Task: estimate the DFT-r2SCAN result for Ru5NbSc2B2 [No. 127].
Answer: scandium 3d occupation number per atom 1.7, Sc 3d-band center vs. EF (occupied states) -2.08 eV, niobium 4d occupation number per atom 4.0, Nb 4d-band center vs. EF (occupied states) -2.81 eV, ruthenium 4d occupation number per atom 7.3 and Ru 4d-band center vs. EF (occupied states) -2.47 eV

Q: What does r2SCAN+rVV10 give for SnCaS3 [No. 14]?
A: The tin 5s occupation number per atom is 1.2, the band center ε_5s − E_VBM of occupied Sn states is -8.25 eV, the tin 5p occupation number per atom is 2.0, the sulfur 3p occupation number per atom is 4.9 and the band center ε_3p − E_VBM of occupied S states is -1.96 eV.

Q: What does DFT-r2SCAN give for PtNiSi2 [No. 11]?
A: The nickel 3d occupation number per atom is 8.9, the Ni 3d-band center vs. EF (occupied states) is -2.95 eV, the platinum 5d occupation number per atom is 8.9, the Pt 5d-band center vs. EF (occupied states) is -5.03 eV, the silicon 3p occupation number per atom is 2.8 and the Si 3p-band center vs. EF (occupied states) is -4.89 eV.

Q: What does r2SCAN+rVV10 give for VCs2At5 [No. 42]?
A: The cesium 5p occupation number per atom is 6.0, the band center ε_5p − E_VBM of occupied Cs states is -8.22 eV, the vanadium 3d occupation number per atom is 3.6, the band center ε_3d − E_VBM of occupied V states is -1.37 eV, the astatine 6p occupation number per atom is 5.4 and the band center ε_6p − E_VBM of occupied At states is -1.80 eV.

Task: estimate the r2SCAN+rVV10 result for NaSCN·2H2O [No. 2].
Answer: carbon 2p occupation number per atom 2.1, band center ε_2p − E_VBM of occupied C states -3.68 eV, oxygen 2p occupation number per atom 5.0, band center ε_2p − E_VBM of occupied O states -4.10 eV, nitrogen 2p occupation number per atom 3.7 and band center ε_2p − E_VBM of occupied N states -2.87 eV

Task: estimate the DFT-r2SCAN result for B2 EuS.
Answer: europium 5d occupation number per atom 1.3, europium 4f occupation number per atom 6.9, Eu 4f-band center vs. EF (occupied states) -0.38 eV, sulfur 3p occupation number per atom 4.7 and S 3p-band center vs. EF (occupied states) -3.66 eV

Q: What does DFT-r2SCAN give for Mg13Rh [C2/m]?
A: The rhodium 4d occupation number per atom is 9.0 and the Rh 4d-band center vs. EF (occupied states) is -2.33 eV.

Q: What does DFT-r2SCAN give for RuLaGe [No. 129]?
A: The lanthanum 5d occupation number per atom is 2.2, the La 5d-band center vs. EF (occupied states) is -2.06 eV, the lanthanum 4f occupation number per atom is 0.2, the La 4f-band center vs. EF (occupied states) is -1.79 eV, the ruthenium 4d occupation number per atom is 7.4 and the Ru 4d-band center vs. EF (occupied states) is -2.30 eV.

Task: estimate the DFT-r2SCAN result for Na3Pu2VSe6 [C2/m].
Answer: plutonium 6d occupation number per atom 2.2, plutonium 5f occupation number per atom 5.2, Pu 5f-band center vs. EF (occupied states) -1.09 eV, vanadium 3d occupation number per atom 3.6, V 3d-band center vs. EF (occupied states) -1.20 eV and selenium 4p occupation number per atom 4.7

Task: estimate the DFT-r2SCAN result for Rb2ScI6O18 [No. 148].
Answer: rubidium 4p occupation number per atom 6.0, Rb 4p-band center vs. EF (occupied states) -7.94 eV, scandium 3d occupation number per atom 1.2, Sc 3d-band center vs. EF (occupied states) -3.03 eV, iodine 5p occupation number per atom 2.2 and I 5p-band center vs. EF (occupied states) -4.88 eV

Task: estimate the DFT-r2SCAN result for IrCsPoO6 [No. 74].
Answer: cesium 5p occupation number per atom 6.0, Cs 5p-band center vs. EF (occupied states) -6.87 eV, iridium 5d occupation number per atom 6.1, Ir 5d-band center vs. EF (occupied states) -4.94 eV, polonium 6p occupation number per atom 1.4 and Po 6p-band center vs. EF (occupied states) -5.67 eV

Task: estimate the r2SCAN+rVV10 result for Fr8Sb2Te [No. 71].
Answer: antimony 5s occupation number per atom 1.8, band center ε_5s − E_VBM of occupied Sb states -7.11 eV, antimony 5p occupation number per atom 4.7, band center ε_5p − E_VBM of occupied Sb states -0.37 eV, tellurium 5s occupation number per atom 1.9 and band center ε_5s − E_VBM of occupied Te states -10.45 eV

Task: estimate the r2SCAN+U result for TiV2MoO6 [R3].
Answer: titanium 3d occupation number per atom 1.9, band center ε_3d − E_VBM of occupied Ti states -5.33 eV, vanadium 3d occupation number per atom 3.3, band center ε_3d − E_VBM of occupied V states -1.95 eV, molybdenum 4d occupation number per atom 4.1 and band center ε_4d − E_VBM of occupied Mo states -3.65 eV

Task: estimate the r2SCAN+U result for AmCrSr2O6 [No. 14].
Answer: chromium 3d occupation number per atom 4.0, band center ε_3d − E_VBM of occupied Cr states -2.48 eV, americium 6d occupation number per atom 1.6, band center ε_6d − E_VBM of occupied Am states -3.76 eV, americium 5f occupation number per atom 5.8 and band center ε_5f − E_VBM of occupied Am states -1.71 eV

Q: What does DFT-r2SCAN give for AlNb8 [No. 69]?
A: The niobium 4d occupation number per atom is 4.2, the Nb 4d-band center vs. EF (occupied states) is -1.74 eV, the aluminum 3p occupation number per atom is 2.2 and the Al 3p-band center vs. EF (occupied states) is -2.62 eV.

Q: What does r2SCAN+rVV10 give for AmTlS2 [No. 166]?
A: The sulfur 3p occupation number per atom is 4.5 and the S 3p-band center vs. EF (occupied states) is -2.71 eV.

Q: What does r2SCAN+U give for SnMn5O8 [No. 1]?
A: The manganese 3d occupation number per atom is 5.1, the band center ε_3d − E_VBM of occupied Mn states is -3.51 eV, the tin 5s occupation number per atom is 0.7, the band center ε_5s − E_VBM of occupied Sn states is -8.33 eV, the tin 5p occupation number per atom is 1.0 and the band center ε_5p − E_VBM of occupied Sn states is -5.92 eV.

Q: What does r2SCAN+rVV10 give for PbLi2GeTe4 [No. 8]?
A: The lead 6s occupation number per atom is 1.9, the band center ε_6s − E_VBM of occupied Pb states is -7.86 eV, the lead 6p occupation number per atom is 1.7, the germanium 4s occupation number per atom is 1.4, the band center ε_4s − E_VBM of occupied Ge states is -9.32 eV and the germanium 4p occupation number per atom is 2.5.

Q: What does DFT-r2SCAN give for GaInPd2Mg4 [No. 187]?
A: The palladium 4d occupation number per atom is 9.5, the Pd 4d-band center vs. EF (occupied states) is -3.44 eV, the indium 5s occupation number per atom is 1.4, the In 5s-band center vs. EF (occupied states) is -5.85 eV, the indium 5p occupation number per atom is 3.0 and the In 5p-band center vs. EF (occupied states) is -2.63 eV.

Task: estimate the DFT-r2SCAN result for GaPtHf [No. 189].
Answer: hafnium 5d occupation number per atom 2.9, Hf 5d-band center vs. EF (occupied states) -3.22 eV, platinum 5d occupation number per atom 8.8, Pt 5d-band center vs. EF (occupied states) -4.52 eV, gallium 4s occupation number per atom 1.1 and Ga 4s-band center vs. EF (occupied states) -7.46 eV

Q: What does r2SCAN+rVV10 give for AgK4Rb3Br8 [No. 12]?
A: The bromine 4p occupation number per atom is 5.8 and the band center ε_4p − E_VBM of occupied Br states is -1.27 eV.

Q: What does DFT-r2SCAN give for ZnPt9Ti2 [No. 123]?
A: The titanium 3d occupation number per atom is 2.8, the Ti 3d-band center vs. EF (occupied states) is -3.09 eV, the platinum 5d occupation number per atom is 9.0, the Pt 5d-band center vs. EF (occupied states) is -3.69 eV, the zinc 3d occupation number per atom is 10 and the Zn 3d-band center vs. EF (occupied states) is -7.12 eV.

Q: What does DFT-r2SCAN give for Rh2FeB [No. 62]?
A: The iron 3d occupation number per atom is 6.4, the Fe 3d-band center vs. EF (occupied states) is -3.83 eV, the rhodium 4d occupation number per atom is 8.3, the Rh 4d-band center vs. EF (occupied states) is -3.32 eV, the boron 2p occupation number per atom is 2.5 and the B 2p-band center vs. EF (occupied states) is -4.81 eV.

Q: What does DFT-r2SCAN give for GaIrMn [No. 62]?
A: The manganese 3d occupation number per atom is 5.6, the Mn 3d-band center vs. EF (occupied states) is -3.19 eV, the iridium 5d occupation number per atom is 8.1, the Ir 5d-band center vs. EF (occupied states) is -3.02 eV, the gallium 4s occupation number per atom is 1.2 and the Ga 4s-band center vs. EF (occupied states) is -7.72 eV.

Q: What does DFT-r2SCAN give for Co3SrP2 [No. 12]?
A: The cobalt 3d occupation number per atom is 8.0, the Co 3d-band center vs. EF (occupied states) is -2.00 eV, the phosphorus 3p occupation number per atom is 4.0 and the P 3p-band center vs. EF (occupied states) is -4.59 eV.

Task: estimate the r2SCAN+U result for MnAlO5P [No. 14].
Answer: manganese 3d occupation number per atom 5.2, band center ε_3d − E_VBM of occupied Mn states -2.34 eV, aluminum 3p occupation number per atom 0.7, band center ε_3p − E_VBM of occupied Al states -5.26 eV, phosphorus 3p occupation number per atom 1.0 and band center ε_3p − E_VBM of occupied P states -6.70 eV

Q: What does DFT-r2SCAN give for Zn13Pd2 [No. 12]?
A: The palladium 4d occupation number per atom is 9.6, the Pd 4d-band center vs. EF (occupied states) is -3.45 eV, the zinc 3d occupation number per atom is 10 and the Zn 3d-band center vs. EF (occupied states) is -7.95 eV.

Q: What does r2SCAN+rVV10 give for C5H7N5O6 [No. 2]?
A: The carbon 2p occupation number per atom is 2.1, the band center ε_2p − E_VBM of occupied C states is -6.15 eV, the hydrogen 1s occupation number per atom is 0.5, the band center ε_1s − E_VBM of occupied H states is -7.84 eV, the oxygen 2p occupation number per atom is 4.6 and the band center ε_2p − E_VBM of occupied O states is -3.26 eV.

Q: What does DFT-r2SCAN give for CrN [Immm]?
A: The chromium 3d occupation number per atom is 4.4, the band center ε_3d − E_VBM of occupied Cr states is -2.81 eV, the nitrogen 2p occupation number per atom is 4.3 and the band center ε_2p − E_VBM of occupied N states is -4.52 eV.

Q: What does r2SCAN+U give for Na3Ni2OsO6 [C2/m]?
A: The nickel 3d occupation number per atom is 8.2, the band center ε_3d − E_VBM of occupied Ni states is -3.08 eV, the osmium 5d occupation number per atom is 5.3, the band center ε_5d − E_VBM of occupied Os states is -4.14 eV, the oxygen 2p occupation number per atom is 5.1 and the band center ε_2p − E_VBM of occupied O states is -3.46 eV.

Task: estimate the DFT-r2SCAN result for Fe2Ni9Ga [P4/mmm].
Answer: iron 3d occupation number per atom 6.6, Fe 3d-band center vs. EF (occupied states) -3.75 eV, nickel 3d occupation number per atom 8.8, Ni 3d-band center vs. EF (occupied states) -2.34 eV, gallium 4s occupation number per atom 1.3 and Ga 4s-band center vs. EF (occupied states) -7.62 eV

Task: estimate the r2SCAN+rVV10 result for SnInLiSe4 [No. 82].
Answer: selenium 4p occupation number per atom 4.6 and band center ε_4p − E_VBM of occupied Se states -1.77 eV